U3Fe2C5 (I4/mmm) was studied in r²SCAN (remark: metallic, and in good metals electrons carry most of the heat), where its bulk over shear modulus equals 2.54, its longitudinal sound speed equals 4.75 km/s, its transverse sound speed equals 2.41 km/s, its mean sound speed equals 2.71 km/s, its Debye temperature equals 348 K and its minimum lattice thermal conductivity equals 0.99 W/(m K).
Within r²SCAN, TiYO3F (C2/m) is found to have a bulk over shear modulus of 2.17, a longitudinal sound speed of 6.00 km/s, a transverse sound speed of 3.20 km/s, a mean sound speed of 3.58 km/s, a Debye temperature of 447 K and a minimum lattice thermal conductivity of 1.2 W/(m K).
Ga2SrS4 (I422) was studied in r²SCAN, where its bulk over shear modulus equals 1.59, its longitudinal sound speed equals 4.49 km/s, its transverse sound speed equals 2.62 km/s, its mean sound speed equals 2.91 km/s, its Debye temperature equals 301 K and its minimum lattice thermal conductivity equals 0.65 W/(m K).
Ni2Ti2GeSb (I-42d) was studied in r²SCAN (remark: metallic, and in good metals electrons carry most of the heat), where its bulk over shear modulus equals 1.85, its longitudinal sound speed equals 6.01 km/s, its transverse sound speed equals 3.37 km/s, its mean sound speed equals 3.75 km/s, its Debye temperature equals 443 K and its minimum lattice thermal conductivity equals 1.1 W/(m K).